Calculated properties

orthorhombic SrCa2Zn (Pnma, No. 62) | r²SCAN | principal EFG component Vzz at the Sr site: -2.99 ×10²¹ V/m² | (Vxx − Vyy)/Vzz at the Sr site: 0.81 | modulus of the strontium nuclear quadrupole coupling e²Qq/h: 22.0 MHz | highest zero-field quadrupole resonance frequency of the Sr nuclei: 3.47 MHz | principal EFG component Vzz at the Ca site: 1.91 ×10²¹ V/m² | (Vxx − Vyy)/Vzz at the Ca site: 0.22
BaSr3Pt (Pmn21) | r²SCAN+rVV10 | principal EFG component Vzz at the Pt site: 10.9 ×10²¹ V/m² | (Vxx − Vyy)/Vzz at the Pt site: 0.20
tetragonal Ti5Mn4Pt (P4/mmm, No. 123) | r²SCAN | principal EFG component Vzz at the Pt site: -20.7 ×10²¹ V/m² | (Vxx − Vyy)/Vzz at the Pt site: 0.00
tetragonal AgAu4Zn3 (P4/mmm, No. 123) | r²SCAN | principal EFG component Vzz at the Au site: 5.99 ×10²¹ V/m² | (Vxx − Vyy)/Vzz at the Au site: 0.82 | modulus of the gold nuclear quadrupole coupling e²Qq/h: 79.2 MHz | highest zero-field quadrupole resonance frequency of the Au nuclei: 43.8 MHz
triclinic AuAsTe (P-1, No. 2) | r²SCAN+rVV10 | principal EFG component Vzz at the Au site: 29.2 ×10²¹ V/m² | (Vxx − Vyy)/Vzz at the Au site: 0.69 | modulus of the gold nuclear quadrupole coupling e²Qq/h: 387 MHz | highest zero-field quadrupole resonance frequency of the Au nuclei: 208 MHz
Sr11In3Al4 (Fm-3m) | r²SCAN | principal EFG component Vzz at the In site: 4.87 ×10²¹ V/m² | modulus of the indium nuclear quadrupole coupling e²Qq/h: 90.9 MHz | highest zero-field quadrupole resonance frequency of the In nuclei: 15.1 MHz
triclinic LiAuI6 (P-1, No. 2) | r²SCAN+rVV10 | principal EFG component Vzz at the Li site: 0.071 ×10²¹ V/m² | modulus of the lithium nuclear quadrupole coupling e²Qq/h: 0.069 MHz | highest zero-field quadrupole resonance frequency of the Li nuclei: 0.037 MHz | principal EFG component Vzz at the Au site: 7.55 ×10²¹ V/m² | (Vxx − Vyy)/Vzz at the Au site: 0.56
tetragonal CoIrPt6 (I4/mmm, No. 139) | r²SCAN | principal EFG component Vzz at the Ir site: -6.08 ×10²¹ V/m² | (Vxx − Vyy)/Vzz at the Ir site: 0.00
tetragonal CeAu4Cd2 (I4/mmm, No. 139) | r²SCAN | principal EFG component Vzz at the Au site: 10.2 ×10²¹ V/m² | (Vxx − Vyy)/Vzz at the Au site: 0.14 | modulus of the gold nuclear quadrupole coupling e²Qq/h: 135 MHz | highest zero-field quadrupole resonance frequency of the Au nuclei: 68.0 MHz
MoFeNiPt (I-4m2) | r²SCAN | principal EFG component Vzz at the Mo site: 2.90 ×10²¹ V/m² | modulus of the molybdenum nuclear quadrupole coupling e²Qq/h: 1.54 MHz | highest zero-field quadrupole resonance frequency of the Mo nuclei: 0.463 MHz
hexagonal Zr6IrIn2 (P-62m, No. 189) | r²SCAN | principal EFG component Vzz at the Ir site: 49.5 ×10²¹ V/m² | (Vxx − Vyy)/Vzz at the Ir site: 0.00 | modulus of the iridium nuclear quadrupole coupling e²Qq/h: 977 MHz | highest zero-field quadrupole resonance frequency of the Ir nuclei: 489 MHz
trigonal Rb3SrHg2Cl9 (P-3m1, No. 164) | r²SCAN+rVV10 | principal EFG component Vzz at the Hg site: 0.70 ×10²¹ V/m² | (Vxx − Vyy)/Vzz at the Hg site: 0.00
tetragonal AgCuHgGeSe4 (I-4, No. 82) | r²SCAN+rVV10 | principal EFG component Vzz at the Ag site: 0.57 ×10²¹ V/m²
monoclinic Rb2IrCl4F2 (C2/m, No. 12) | r²SCAN+rVV10 | principal EFG component Vzz at the Ir site: -40.5 ×10²¹ V/m² | (Vxx − Vyy)/Vzz at the Ir site: 0.15
FeCo14Ir (Amm2) | r²SCAN | principal EFG component Vzz at the Ir site: 5.59 ×10²¹ V/m² | (Vxx − Vyy)/Vzz at the Ir site: 0.58 | modulus of the iridium nuclear quadrupole coupling e²Qq/h: 110 MHz | highest zero-field quadrupole resonance frequency of the Ir nuclei: 58.1 MHz
rhombohedral Au3InSn3 (R-3, No. 148) | r²SCAN | principal EFG component Vzz at the Au site: 10.8 ×10²¹ V/m² | (Vxx − Vyy)/Vzz at the Au site: 0.65 | modulus of the gold nuclear quadrupole coupling e²Qq/h: 143 MHz | highest zero-field quadrupole resonance frequency of the Au nuclei: 76.5 MHz
NiIrGe (Pnma) | r²SCAN | principal EFG component Vzz at the Ir site: 8.15 ×10²¹ V/m² | (Vxx − Vyy)/Vzz at the Ir site: 0.16
orthorhombic VRhIr (Cmcm, No. 63) | r²SCAN | principal EFG component Vzz at the Ir site: 7.64 ×10²¹ V/m² | (Vxx − Vyy)/Vzz at the Ir site: 0.93 | modulus of the iridium nuclear quadrupole coupling e²Qq/h: 151 MHz | highest zero-field quadrupole resonance frequency of the Ir nuclei: 85.6 MHz
Zr6AgAu (I4/mmm) | r²SCAN | principal EFG component Vzz at the Au site: -17.0 ×10²¹ V/m² | (Vxx − Vyy)/Vzz at the Au site: 0.00 | modulus of the gold nuclear quadrupole coupling e²Qq/h: 224 MHz | highest zero-field quadrupole resonance frequency of the Au nuclei: 112 MHz
rhombohedral HgIn2NpCl6 (R3, No. 146) | r²SCAN+U | principal EFG component Vzz at the Hg site: -2.63 ×10²¹ V/m² | (Vxx − Vyy)/Vzz at the Hg site: 0.00 | modulus of the mercury nuclear quadrupole coupling e²Qq/h: 24.6 MHz | highest zero-field quadrupole resonance frequency of the Hg nuclei: 12.3 MHz
monoclinic Ba3BiRuIrO9 (Cc, No. 9) | r²SCAN | principal EFG component Vzz at the Ir site: 39.5 ×10²¹ V/m² | (Vxx − Vyy)/Vzz at the Ir site: 0.22 | modulus of the iridium nuclear quadrupole coupling e²Qq/h: 779 MHz | highest zero-field quadrupole resonance frequency of the Ir nuclei: 393 MHz
Cs4Au2BiAs (Amm2) | r²SCAN+rVV10 | principal EFG component Vzz at the Au site: -49.0 ×10²¹ V/m² | (Vxx − Vyy)/Vzz at the Au site: 0.10 | modulus of the gold nuclear quadrupole coupling e²Qq/h: 648 MHz | highest zero-field quadrupole resonance frequency of the Au nuclei: 324 MHz
orthorhombic CaAgAuGa2 (Imm2, No. 44) | r²SCAN | principal EFG component Vzz at the Ag site: 1.71 ×10²¹ V/m² | (Vxx − Vyy)/Vzz at the Ag site: 0.87
triclinic Ba3AgAu (P-1, No. 2) | r²SCAN | principal EFG component Vzz at the Au site: -10.5 ×10²¹ V/m² | (Vxx − Vyy)/Vzz at the Au site: 0.40 | modulus of the gold nuclear quadrupole coupling e²Qq/h: 139 MHz | highest zero-field quadrupole resonance frequency of the Au nuclei: 71.4 MHz
monoclinic Ag4HgGe2S7 (Cc, No. 9) | r²SCAN | principal EFG component Vzz at the Hg site: 30.7 ×10²¹ V/m² | (Vxx − Vyy)/Vzz at the Hg site: 0.36 | modulus of the mercury nuclear quadrupole coupling e²Qq/h: 287 MHz | highest zero-field quadrupole resonance frequency of the Hg nuclei: 147 MHz
tetragonal Cs2HgPdCl6 (I4/mmm, No. 139) | r²SCAN+rVV10 | principal EFG component Vzz at the Hg site: -47.3 ×10²¹ V/m² | (Vxx − Vyy)/Vzz at the Hg site: 0.00
tetragonal NiRuIrPt (P4mm, No. 99) | r²SCAN | principal EFG component Vzz at the Pt site: 7.20 ×10²¹ V/m² | (Vxx − Vyy)/Vzz at the Pt site: 0.00
rhombohedral Rh3Ir3Pt (R-3, No. 148) | r²SCAN | principal EFG component Vzz at the Ir site: -1.45 ×10²¹ V/m² | (Vxx − Vyy)/Vzz at the Ir site: 0.93 | modulus of the iridium nuclear quadrupole coupling e²Qq/h: 28.5 MHz | highest zero-field quadrupole resonance frequency of the Ir nuclei: 16.2 MHz
tetragonal K2NaIrF6 (I4/m, No. 87) | r²SCAN | principal EFG component Vzz at the Ir site: 0.90 ×10²¹ V/m² | (Vxx − Vyy)/Vzz at the Ir site: 0.00 | modulus of the iridium nuclear quadrupole coupling e²Qq/h: 17.8 MHz | highest zero-field quadrupole resonance frequency of the Ir nuclei: 8.92 MHz
KAuZrTe2Se (P21/m) | r²SCAN+rVV10 | principal EFG component Vzz at the Au site: 4.39 ×10²¹ V/m² | (Vxx − Vyy)/Vzz at the Au site: 0.02
trigonal CaLaPt2Zn2 (P-3m1, No. 164) | r²SCAN | principal EFG component Vzz at the Pt site: 26.0 ×10²¹ V/m² | (Vxx − Vyy)/Vzz at the Pt site: 0.00
orthorhombic Y2PtGe6 (Amm2, No. 38) | r²SCAN | principal EFG component Vzz at the Pt site: -6.85 ×10²¹ V/m² | (Vxx − Vyy)/Vzz at the Pt site: 0.52